Calculated properties

crystal & case & method & remark & binding energy (positive if bound) relative to 2 separate atoms of interstitial F 4.7 Å into the amorphous Si4O5N2 (Fermi level at mid-gap of Si) [eV] & binding energy (positive if bound) relative to 2 separate atoms of interstitial F 4.7 Å into the amorphous Si4O5N2 (Fermi level at the CBM of Si) [eV] \\
\hline
(V_O + 2F) defect near the interface of Si4O5N2 with the Si(001) substrate & at a depth of 4.7 Å in amorphous Si4O5N2 from interface 1 & HSE06 hybrid DFT & one site in one model; its depth differs with its charge; not checked against measurements & 5.52 & 4.40 \\